Formula  Space group  Case  Theory  Remark  Conduction-band effective mass [mₑ]
MgZn₄S₄Se  R3m  -  PBEsol  -  0.16
YScTa₂O₈  P2  -  PBEsol  doubtful  1.75
K₂ReICl₅  I4mm  -  PBE  doubtful  1.60
CsKAgBiI4Br2  I-4m2  -  PBEsol  -  0.22
LiBiO3  R-3  -  PBE  -  0.36
SrCaAu4O8  I-4  -  mBJ  -  3.54
β-ZrNCl  -  isolated sheet, 2 layers  optB88-vdW  -  0.57
ilmenite CdTiO₃  R3̄  -  PBEsol  doubtful  2.20